compound & system & functional & remark & result \\
\hline
out-diffusion of nitrogen at the (10-11) face of ruthenium & the most weakly bound atom of an adsorbed layer of 10.6 N atoms/nm² (7 per cell), with the others left on the surface, from its most stable site up to 2.15 Å deep to that on the surface & BEEF-vdW on rescaled rev-vdW-DF2 geometries & not checked against measurements; the highest saddle may be that of a move along the surface & ZPE-uncorrected overall barrier 1.21 eV \\
N diffusion into the Ti(0001) surface & 1.9 N atoms/nm², from its most stable site on the surface to that up to 2.15 Å deep & rev-vdW-DF2 & this method missed its lab check; magnetic, but relaxed without spin & ZPE-uncorrected overall barrier 0.61 eV; ZPE(TS) − ZPE(IS) -0.02 eV; attempt frequency ν0 (T = 300 °C) 7.1e+12 s⁻¹ \\
C penetration into TiSi(210) (Si/Ti termination) & axes b < c < a, 1.0 C atoms/nm², from its most stable site on the surface to that up to 2.15 Å deep & r2SCAN+rVV10 on rescaled rev-vdW-DF2 geometries & not checked against measurements & ZPE-uncorrected overall barrier 0.56 eV \\
α-cristobalite SiO2(101) with 4.9 single silanols per nm² & etch step (*NH)Si(CH3)3 + HF(g) + H2O(g) → *NH2 + H2O(g) + SiF(CH3)3(g) (HF breaking the last Si-N back bond, with H2O as the proton's relay), 1.63 nm² cell & HSE06-D3(BJ)//r2SCAN+rVV10 with a CCSD(T) cluster correction & r2SCAN+rVV10 missed its lab check on barriers; a better way to the gas may need less & ΔE_overall (maximum of later-state minus earlier-state energy, incl. desorption) 1.18 eV \\
diffusion of subsurface B toward the Al-terminated θ-CuAl2(001) surface & 1.4 B atoms/nm², from its most stable site 2.15 to 5 Å deep to that up to 2.15 Å deep & BEEF-vdW on rescaled rev-vdW-DF2 geometries & not checked against measurements & ZPE-uncorrected overall barrier 0.56 eV \\
outward diffusion of N at the ferromagnetic Co(0001) surface & the most weakly bound atom of an adsorbed layer of 4.2 N atoms/nm² (2 per cell), with the others left on the surface, from its most stable site up to 2.15 Å deep to that on the surface & r2SCAN+rVV10 on rescaled rev-vdW-DF2 geometries & not checked against measurements; a lower route may have been missed & ZPE-uncorrected overall barrier 0.84 eV \\
inward diffusion of N at the Al-terminated γ-TiAl(110) surface & indices of the four-atom cell, 1.5 N atoms/nm², from its most stable site on the surface to that up to 2.15 Å deep & BEEF-vdW on rescaled rev-vdW-DF2 geometries & not checked against measurements & ZPE-uncorrected overall barrier 1.68 eV \\
outward diffusion of P at the Si-terminated C54-TiSi2(111) surface & axes a < b < c, 1.5 P atoms/nm², from its most stable site up to 2.15 Å deep to that on the surface & rev-vdW-DF2 & not checked against measurements; the clean surface is partly reconstructed; a host atom moved far off its site; metastable, as a structure with a displaced host atom lies over 1 eV lower; the saddle leads to a state with a displaced host atom & ZPE-uncorrected overall barrier 0.70 eV; ZPE(TS) − ZPE(IS) -0.01 eV \\
monoclinic HfO2(-111) ALD starting surface with 2.3 terminal hydroxyls and 2.3 bridging hydroxyls (OH) per nm² & reaction Fe(CO)5 → Fe(CO)4* + CO (neutral ligand's displacement), 1.31 nm² cell & ωB97M-V//r2SCAN+rVV10 & not checked against measurements & ΔE‡_overall, largest rise from any state to a subsequent one, desorption step included 1.53 eV \\
N migration toward the Al-terminated (110) face of Al3Ta from below & the most weakly bound atom of an adsorbed layer of 4.3 N atoms/nm² (3 per cell), with the others left on the surface, from its most stable site up to 2.15 Å deep to that on the surface & r2SCAN+rVV10 on rescaled rev-vdW-DF2 geometries & not checked against measurements & ZPE-uncorrected overall barrier 1.17 eV \\
Si(100)-2×1 slab with the dangling bond of every dimer atom saturated by one H & reaction Si-H* + Al(acac)3 → Si-Al(acac)2* + Hacac (ligand exchange on a hydrogen-ended surface), 1.18 nm² cell & rev-vdW-DF2//r2SCAN+rVV10 & not checked against measurements; crowded by its periodic images; includes a rearrangement after desorption & effective activation barrier E_eff (maximum height of any state above any preceding state, desorption included) 2.26 eV \\
amorphous Si2N2O with 1.7 NH2, 3.4 OH and 3.4 NH per nm² & etch step (*O)SiF3 + HCl(g) → *OH + SiClF3(g) (HCl breaking the last Si-O back bond; once the site has reacted with 2 HF; the site also has a dative bond to *NH2), at the Si that starts bonded to F at 1.64, F at 1.64, F at 1.67, N at 1.75 and O at 1.77 Å, whose 1.77 Å bond breaks, 1.18 nm² cell & HSE06-D3(BJ)//r2SCAN+rVV10 & r2SCAN+rVV10 missed its lab check on barriers; a higher saddle may lie on the way; a proton is already shared or passed in the adsorbed state; includes a rearrangement after desorption; its edge-sharing tetrahedra may be unusually reactive; one patch of a glass that a learned potential made; one site of one small amorphous model; other bonds change too; the reference surface relaxed to a lower form; the surface is metastable, as it has a lower form & ΔE_overall (maximum of later-state minus earlier-state energy, incl. desorption) 2.99 eV \\
hydroxylated α-Al2O3(0001), with 15.3 bridging OH per nm² & reaction O-H* + Sb(NMe2)3 → O-Sb(NMe2)2* + HNMe2 (first ligand exchange), 1.37 nm² cell & rev-vdW-DF2//r2SCAN+rVV10 & r2SCAN+rVV10 missed its lab check on barriers; includes a rearrangement after desorption & ΔE‡_overall, largest rise from any state to a subsequent one, desorption step included 0.63 eV \\
O diffusion into the Si-terminated PtSi(011) surface & axes b < a < c, 1.3 O atoms/nm², from its most stable site on the surface to that up to 2.37 Å deep & rev-vdW-DF2 & not checked against measurements; metastable, as a structure with a displaced host atom lies lower; the saddle leads to a state with a displaced host atom & ZPE-uncorrected overall barrier 2.61 eV; ZPE(TS) − ZPE(IS) 0 eV; attempt frequency ν0 (T = 300 °C) 1.4e+12 s⁻¹ \\
O diffusion into the W(100) surface & 1.2 O atoms/nm², from its most stable site up to 2.15 Å deep to that 2.15 to 4.3 Å deep & rev-vdW-DF2 & this method missed its lab check & ZPE-uncorrected overall barrier 0.62 eV; ZPE(TS) − ZPE(IS) 0 eV; attempt frequency ν0 (T = 300 °C) 3.2e+12 s⁻¹ \\
InF3(01-12) & ligand transfer F* + Al(C2H5)3 → C2H5* + AlF(C2H5)2, which hands C2H5 to a top In atom (originally bonded to 6 F), 1.17 nm² cell & r2SCAN+rVV10 & this method missed its lab check on barriers; a lower path may exist; a more strongly bound state lies off this path; the saddle may be that of another motion & max_(i<j) (Ej − Ei) along the reaction path, including desorption 1.76 eV \\
AlN(10-10) surface with one NH2 bonded to each topmost Al atom and one H to each topmost N atom & reaction N-H* + Ti(NMe2)4 → N-Ti(NMe2)3* + HNMe2 (first ligand exchange), 0.93 nm² cell & RPBE//r2SCAN+rVV10 & r2SCAN+rVV10 missed its lab check on barriers; other bonds change too; the path ends above the lowest product, and the step's own rise may be far lower & effective activation barrier E_eff (maximum height of any state above any preceding state, desorption included) 1.95 eV \\
N diffusing outward at the Si-terminated (112) surface of WSi2 (tetragonal) & the most weakly bound atom of an adsorbed layer of 9.7 N atoms/nm² (8 per cell), with the others left on the surface, from its most stable site up to 2.15 Å deep to that on the surface & rev-vdW-DF2 & not checked against measurements; the layer reconstructs the surface, and other reconstructions may be lower; the highest saddle may be that of a move along the surface & ZPE-uncorrected overall barrier 1.15 eV; ZPE(TS) − ZPE(IS) -0.05 eV; attempt frequency ν0 (T = 300 °C) 1.2e+13 s⁻¹ \\
inward diffusion of F at the Co/Si-terminated CoSi2(110) surface & the most weakly bound atom of an adsorbed layer of 9.9 F atoms/nm² (8 per cell), with the others left on the surface, from its most stable site on the surface to that up to 2.15 Å deep & BEEF-vdW on rescaled rev-vdW-DF2 geometries & not checked against measurements; the shallow and deep sites lie at nearly one depth; the layer reconstructs the surface, and other reconstructions may be lower; metastable, as a structure with a displaced host atom lies lower; the saddle leads to a state with another adatom moved & ZPE-uncorrected overall barrier 3.38 eV \\
ScF3(100) (6-fold coordinated site) & ligand transfer F* + HCl → Cl* + HF, which hands Cl to a top Sc atom (originally bonded to 6 F), 1.62 nm² cell & ωB97M-V//r2SCAN+rVV10 & r2SCAN+rVV10 missed its lab check on barriers; a barrierless path may exist; a higher saddle may lie on the way; a lower path may exist; a more strongly bound state lies off this path & max_(i<j) (Ej − Ei) along the reaction path, including desorption 1.21 eV \\
(0001) facet of LaF3 & ligand transfer F* + Ga(CH3)3 → CH3* + GaF(CH3)2, which hands CH3 to a top La atom (originally bonded to 9 F), 1.33 nm² cell & rev-vdW-DF2//r2SCAN+rVV10 & r2SCAN+rVV10 missed its lab check on barriers; a higher saddle may lie on the way; a lower path may exist; the ligand ends on another atom & max_(i<j) (Ej − Ei) along the reaction path, including desorption 2.38 eV \\
outward diffusion of F at the Mo(111) surface & the most weakly bound atom of an adsorbed layer of 5.8 F atoms/nm² (3 per cell), with the others left on the surface, from its most stable site 2.15 to 4.3 Å deep to that up to 2.15 Å deep & RPBE on rescaled rev-vdW-DF2 geometries & not checked against measurements & ZPE-uncorrected overall barrier 0.30 eV \\
N migration toward the Si-terminated (111) face of NiSi2 from below & the most weakly bound atom of an adsorbed layer of 5.9 N atoms/nm² (3 per cell), with the others left on the surface, from its most stable site up to 2.58 Å deep to that on the surface & BEEF-vdW on rescaled rev-vdW-DF2 geometries & not checked against measurements; the layer reconstructs the surface, and other reconstructions may be lower; a whole plane shifted sideways, so it may depend on the slab's size; the saddle leads to a state with a displaced host atom & ZPE-uncorrected overall barrier 1.21 eV \\
bare Cu(111) & reaction Cl* + SiH3* → SiH3Cl (ligand's removal by a reducing agent's fragment; following SiH3Cl → SiH3* + Cl*; the grafted Si is bonded to three Cu of the surface), 0.88 nm² cell & RPBE//r2SCAN+rVV10 & not checked against measurements; a higher saddle may lie on the way; a lower path may exist & ΔE‡_overall, largest rise from any state to a subsequent one, desorption step included 0.91 eV \\